Calculations on silicon interstitial in the subsurface region of Al3Ta(110) (Al-terminated) (energetically most favourable site 2.15–5 Å into the slab, at 1.4 Si atoms per square nanometre) with rev-vdW-DF2 (remark: this method missed its lab check on pure metals; metastable, as a structure with a displaced host atom lies over 1 eV lower; reference state: metastable, as a structure with a displaced host atom lies lower) yield an E_rel with respect to Si_ads of 2.62 eV.